r²SCAN gives tetragonal CeRu4Sn6 [I-42m] a shear modulus of 67.2 GPa, a modulus of elasticity of 171 GPa, a Poisson ratio of 0.27, a mass density of 8.96 g/cm³, a modulus of hydrostatic compression of 126 GPa and a universal anisotropic index of 0.10.

r²SCAN gives YScZn4 [P6/mmm] a shear modulus of 56.2 GPa, a modulus of elasticity of 137 GPa, a Poisson ratio of 0.22, a mass density of 5.90 g/cm³, a modulus of hydrostatic compression of 80.0 GPa and a universal anisotropic index of 0.22.